First-principles data

With rev-vdW-DF2, we obtain for the reaction Rh(EtCp)(chd)* + O* → Rh(cyclo[C(CHCH3)CHCHCHCH])(chd)* + OH* on Rh(111) precovered with 7.6 O per nm² (1.57 nm² cell, chd: 1,3-cyclohexadiene) (remark: the layer has a lower arrangement that the search missed; the layer rearranges into a lower form than its reference; the search may have missed a lower arrangement of the layer) a C–H distance in the transition state, breaking bond of 1.40 Å, a H-O bond length in the transition state (forming bond) of 1.21 Å, a magnitude of the TS imaginary frequency with the slab atoms held fixed of 1287 cm^-1, a net atomic Bader charges summed over the adsorbate in the transition state of 0.11 e and a ZPE correction to the forward barrier of -0.19 eV.